Calculated properties

At the r²SCAN level, cubic Ba2AgIrO6 (Fm-3m, no. 225) shows a universal elastic anisotropy index of 0.32.

At the r²SCAN level, a Co/GaSb(001) Schottky contact shows an interfacial energy of 1.36 J/m2.

According to r2SCAN with spin–orbit coupling, tetragonal Ni2PdPt (P4/mmm, no. 123) has an orbital moment of Pd for c-axis magnetisation of 0.001 μB, an orbital moment of Pt for c-axis magnetisation of 0.135 μB, an orbital magnetic moment of nickel with spins along the a axis of 0.047 μB, an orbital magnetic moment of palladium with spins along the a axis of 0.024 μB and an orbital magnetic moment of platinum with spins along the a axis of 0.128 μB.

At the r²SCAN level, tetragonal YCoSi (P4/nmm, no. 129) shows an asymptotic Curie temperature of -134 K.

According to r2SCAN+rVV10 with HSE06 band edges, the Cu2ZnGeTe4(001)/IrAs3(100) interface (remark: this method missed its lab check) has a VBO (Cu2ZnGeTe4 − IrAs3) of -0.55 eV.

At the r2SCAN+U+rVV10 level, monoclinic KHgMnBr5 (C2/c, no. 15) shows a principal EFG component V_zz at the Hg site of -19.3 ×10²¹ V/m² and a η of the EFG at Hg of 0.40.

According to r2SCAN+rVV10 with HSE06 band edges, the BiOF(001)/CaHCl(001) interface (remark: this method missed its lab check) has a CBO (BiOF − CaHCl) of -2.27 eV.

According to r²SCAN, tetragonal CrNiPdPt (I-4m2, no. 119) has a principal EFG component V_zz at the Pt site of 5.21 ×10²¹ V/m² and a η of the EFG at Pt of 0.54.

At the r2SCAN+rVV10 level, BaAu2P4(111) on a Sb2S3(100) substrate shows a work of separation (WoS) of 0.57 J/m2 and a dipole-induced potential shift at the interface of -0.73 eV.

At the r2SCAN+rVV10 level, monoclinic Ag2TeSeS2 (Cc, no. 9) shows a root-mean-square displacement of Ag along one axis at 298 K of 0.193 Å, a root-mean-square displacement of Te along one axis at 298 K of 0.127 Å, a root-mean-square displacement of Se along one axis at 298 K of 0.137 Å and a root-mean-square displacement of S along one axis at 298 K of 0.142 Å.

According to HSE06 with spin–orbit coupling, electrons as charge carriers in trigonal ZnS (P3m1, no. 156) has a Seebeck coefficient (1e+18 cm⁻³ doping, 300 K) of -289 uV/K, a Seebeck coefficient (1e+19 cm⁻³ doping, 300 K) of -116 uV/K and a Seebeck coefficient (1e+20 cm⁻³ doping, 300 K) of -32 uV/K.

At the r2SCAN+rVV10 level, orthorhombic AtCl3 (Cmc2_1, no. 36) shows a root-mean-square displacement of At along one axis at 298 K of 0.150 Å and a root-mean-square displacement of Cl along one axis at 298 K of 0.195 Å.

At the r²SCAN level, La2ZnIrO6 (P21/c) shows an abs(m_spin) on Ir (SOC) of 0.13 μB and a total spin moment (SOC included) of 0.22 μB per formula unit.

According to r2SCAN with spin–orbit coupling, tetragonal VNi4Pt3 (I4/mmm, no. 139) has a magneto-crystalline anisotropy energy density K_MCA of -0.53 MJ/m³ and a magnetic anisotropy ΔE of -0.33 meV per magnetic atom.

According to HSE06 with spin–orbit coupling, the junction between Hg0.5625Cd0.4375S0.375Te0.625 and Hg0.5Cd0.5Se0.625Te0.375 on GaSb(110) has a VBO (Hg0.5625Cd0.4375S0.375Te0.625 − Hg0.5Cd0.5Se0.625Te0.375) of 0.082 eV and a calculated bandgap of Hg0.5Cd0.5Se0.625Te0.375 of 0.412 eV.

According to r2SCAN shifted to the HSE06 gap, NaSbS2 (C2/m) has a refractive index at a wavelength of 589 nm of 2.76.

According to r2SCAN with spin–orbit coupling, electrons as charge carriers in tetragonal BaMg2Sn2 (P4/nmm, no. 129) (remark: The undoped crystal's own electrons and holes change the coefficient by 10 μV/K or more up to 10²⁰ per cm³ at 300 K, up to 10²⁰ at 600 K and up to 10²¹ at 900 K, and the second set's often at heavier doping and lower temperature too. Those values, of which some even have their sign reversed, hang on the overlap, and on giving electrons and holes the same relaxation time. r2SCAN can close a real gap. HSE06 gives these bands no gap) has a Seebeck coefficient (1e+18 cm⁻³ doping, 600 K) of 3 uV/K, a Seebeck coefficient (1e+19 cm⁻³ doping, 600 K) of 3 uV/K and a Seebeck coefficient (1e+20 cm⁻³ doping, 600 K) of 3 uV/K.

According to r²SCAN, Nb3AuZn (P213) has a principal EFG component V_zz at the Au site of -12.5 ×10²¹ V/m² and a η of the EFG at Au of 0.00.

At the r2SCAN with HSE06 band edges level, a substitutional Li impurity at the Cd site in rhombohedral Na4CdU3N8 (R-3m, no. 166) (at the chemical potentials of the host's decomposition phases) shows an E_form (E_F at midgap) of -0.07 eV.

According to r2SCAN+rVV10, HgCd2Te2Se (Cmc21) has a principal EFG component V_zz at the Hg site of 4.14 ×10²¹ V/m², a η of the EFG at Hg of 0.38, a modulus of the mercury nuclear quadrupole coupling e²Qq/h of 38.7 MHz and a highest NQR transition frequency for Hg of 19.8 MHz.

At the r2SCAN with spin–orbit coupling level, MnMoS4 (P-6m2) shows a magneto-crystalline anisotropy energy density K_MCA of -0.37 MJ/m³ and a magnetic anisotropy ΔE of -0.24 meV per magnetic atom.

At the r2SCAN+rVV10 level, rhombohedral Pt3Se4 (R-3m, no. 166) shows a lowest plasmon excitation energy of 20.94 eV and a width of the hyperbolic region of 0.00 eV.

At the r2SCAN with HSE06 band edges level, a substitutional Cu impurity at the Mg site in orthorhombic MgSeO4 (Pnma, no. 62) (remark: further charges may be stable) shows a (0/1+) defect level above the top of the valence band of 1.23 eV, a (0/1+) defect level below the bottom of the conduction band of 4.39 eV, a (1−/0) defect level above the top of the valence band of 4.24 eV and a (1−/0) defect level below the bottom of the conduction band of 1.38 eV.

According to r²SCAN, hexagonal Mg2IrGe (P6_3/mmc, no. 194) has a modulus of the iridium nuclear quadrupole coupling e²Qq/h of 140 MHz and a highest NQR transition frequency for Ir of 69.9 MHz.

At the HSE06 with spin–orbit coupling level, p-type carriers in tetragonal Sr2ZnWO6 (I4/m, no. 87) shows a Seebeck coefficient (1e+18 cm⁻³ doping, 300 K) of 674 uV/K, a Seebeck coefficient (1e+19 cm⁻³ doping, 300 K) of 476 uV/K, a Seebeck coefficient (1e+20 cm⁻³ doping, 300 K) of 288 uV/K and a Seebeck coefficient (1e+21 cm⁻³ doping, 300 K) of 136 uV/K.

At the r²SCAN level, V5Ge2Si (I4/mcm) (remark: The state that began with all its spins parallel has lost its moments, and lies 6.4 meV per spin above this order in r2SCAN, which is far less than parallel spins do in the model. So its spins don't follow the model, and none of these values can be relied on) shows a minimum spin-wave velocity of 110 km s⁻¹.

According to HSE, a missing Sn atom in tetragonal Ga4SnSb2Se (I-42m, no. 121) has a (2−/1−) defect level above the top of the valence band of 0.45 eV and a (2−/1−) defect level below the bottom of the conduction band of 0.22 eV.

At the r²SCAN level, rhombohedral Ba2IrAl2 (R-3m, no. 166) shows a principal EFG component V_zz at the Ba site of -3.74 ×10²¹ V/m², a modulus of the barium nuclear quadrupole coupling e²Qq/h of 21.4 MHz, a highest NQR transition frequency for Ba of 10.7 MHz, a principal EFG component V_zz at the Ir site of 11.8 ×10²¹ V/m² and a η of the EFG at Ir of 0.00.

At the r²SCAN level, orthorhombic PbB5O7F3 (Cmc2_1, no. 36) (calculated at 300 K) shows a 100 × τ_4ph⁻¹/τ_total⁻¹ for heat-carrying modes of 14 and a tunnelling contribution as a percentage of thermal conductivity of 24.

According to r²SCAN, monoclinic Y5Zr (Cm, no. 8) has a number of electrons outside the atoms per formula unit of 0.15.

According to r²SCAN, tetragonal Pt4GaGe (P4/mmm, no. 123) has a principal EFG component V_zz at the Pt site of 2.10 ×10²¹ V/m² and a η of the EFG at Pt of 0.81.

According to r2SCAN with spin–orbit coupling, monoclinic Ca2MgRhO6 (C2/m, no. 12) has a magneto-crystalline anisotropy energy density K_MCA of 0.36 MJ/m³ and a magnetic anisotropy ΔE of 0.26 meV per magnetic atom.